Computed values

Ta3Pt4, (110) film, about 7 Å thick, with Nb for the outermost Ta; r²SCAN; workfunction 4.6 eV
HfPtSe2Te2 (P-3m1); HSEsol; electronic DOS in a window of about ±0.4 eV centered on the Fermi energy 0.117 states/eV per atom
tetragonal Y4ScS4 (No. 87); PET-MAD-S 1.6 (machine-learned potential); lowest zone-center optical phonon frequency (negative if imaginary) 97.06 1/cm
tetragonal WIr2Ga (110) (No. 123), slab thickness = 10.0 Å; LDA (remark: doubtful); electronic DOS in a window of about ±0.2 eV centered on the Fermi energy 0.638 states/eV per atom